PET-MAD-S 1.6+D3(BJ) (machine-learned potential) predicts that Ga3As2P (P3m1) has a Hill-averaged shear modulus G_H of 43.87 GPa, a Young's modulus (Voigt–Reuss–Hill average) of 108.9 GPa, an elastic stiffness coefficient c11 of 136.8 GPa, an elastic stiffness coefficient c12 of 40.57 GPa, an elastic stiffness coefficient c13 of 32.24 GPa and an elastic stiffness coefficient c33 of 146.6 GPa.
PBE predicts that AgLiMn2O4 (Pmm2) has a mean density of states in a window of roughly ±0.2 eV centred on E_F of 0.347 states/eV per atom, a spin polarization near E_F of 73.39 % and a largest atomic spin magnetic moment of 3.808 μB.
PBEsol gives PtNi3Si4 (R3) (-3% isotropic strain within the (0001) plane) an atomic volume of 12 Å^3/atom.
r2SCAN+SOC gives a sheet of ZrS2 a VBM depth below vacuum of 6.8 eV.
PBEsol gives CoNiSi2 (Pmm2) (applied [001]–[010] shear of +1.5%) a mean density of states in a window of roughly ±0.2 eV centred on E_F of 0.410 states/eV per atom, an average Fermi velocity of 3.635 10⁵ m/s, a spin polarization near E_F of -24.42 % and a largest atomic spin magnetic moment of 0.283 μB.
PBEsol predicts that Be5Sc (P6/mmm) (-1.5% isotropic strain within the (0001) plane) has a calculated E_g of 0.0 eV.
PBEsol predicts that BaCd2PAs (P4mm) has a formation energy of -0.5 eV atom⁻¹.
PBEsol predicts that Hf3NiSi4 (Pm) has a calculated density of 9.290 g/cm3, a mean nearest-neighbor separation of 2.468 Å, a length of lattice vector a of 5.080 Å, a lattice parameter b of 3.773 Å, a lattice parameter c of 6.706 Å and a lattice parameter β (conventional cell) of 100.8 degrees.
mBJ predicts that GeSi2O6 (C2) (+1.6% uniaxial strain along [001]) has a calculated E_g of 6.8 eV.
GFN1-xTB (tight binding) predicts that Pb4SnSe5 (R-3m) (-0.5% isotropic strain within the (0001) plane) has a total energy per atom referenced to zero strain of 0.343 meV per atom and a ⟨σ_∥⟩ (tension positive) of -0.434 GPa.
B3LYP gives Sn3Si5 (Pmm2) a calculated lowest direct bandgap of 0.974 eV.
Stillinger-Weber (force field) gives Hg4ZnS5 (R3m) (-1.6% biaxial strain in the (10-10) plane) a total energy per atom referenced to zero strain of 4.471 meV per atom and a ⟨σ_∥⟩ (tension positive) of -1.898 GPa.
revPBE predicts that CrNbO4 (chromium niobate) (Cmmm) has a mean density of states in a window of roughly ±0.2 eV centred on E_F of 0.150 states/eV per atom, a spin polarization near E_F of 94.75 % and a largest atomic spin magnetic moment of 2.779 μB.
LDA gives BiTeF (P63mc) an electron effective mass m* of 0.25 m₀.
PBEsol gives Ge2SiC (R3m) an atomic volume of 16 Å^3/atom.
PBE predicts that Ba2TiNbO6 (P4/mmm) (+1% isotropic strain within the (001) plane) has a lattice strain perpendicular to the (001) planes of -0.625 %.